Computed values

a dielectric-dependent hybrid + SOC gives the PbSnO3–K0.5Na0.5SbO3 heterointerface on KTaO3(001) (remark: this method failed a lab check: barrier for electrons) a ΔE_c (K0.5Na0.5SbO3 relative to PbSnO3) of -2.16 eV.
r2SCAN+rVV10 gives the cubic Ir(110)/hexagonal Li3P(10-10) interface, fit 3 a smallest cross-interface atomic separation of 2.33 Å and an interfacial dipole of 2.98 eV.
r2SCAN+rVV10 gives Fm-3m Ir(110) on Cc Cu2SiSe3(010) a smallest cross-interface atomic separation of 2.38 Å and an interfacial dipole of 0.289 eV.
r2SCAN predicts that η2-CuAl [C2/m] has a bulk modulus B_0 of 127 GPa.
r2SCAN gives intermetallic Zr3Co [Cmcm] a highest magnetic moment on any atom of 0.86 μ_B, a magnetic polarization J of 0.00 T, a Fermi-level spin polarization magnitude of 0.00 % and an energy of the lowest non-ferromagnetic order relative to the ferromagnetic state of -14 meV per magnetic atom.
r2SCAN+rVV10 gives the tetragonal SrTiN2(001)/cubic ZnSe(110) interface a work of separation per unit area of 0.803 J/m^2, a smallest cross-interface atomic separation of 1.93 Å and an interfacial dipole of -2.50 eV.
r2SCAN+rVV10 with HSE06 band edges gives P4/nmm CaHCl(001) on F-43m InP(100) a ΔE_v (CaHCl relative to InP) of -2.44 eV and a ΔE_c (CaHCl relative to InP) of 1.10 eV.
r2SCAN+rVV10 with HSE06 band edges predicts that monoclinic Bi2O3(10-1) on orthorhombic Cs2S3(010) has a ΔE_v (Bi2O3 relative to Cs2S3) of -0.992 eV and a ΔE_c (Bi2O3 relative to Cs2S3) of -0.349 eV.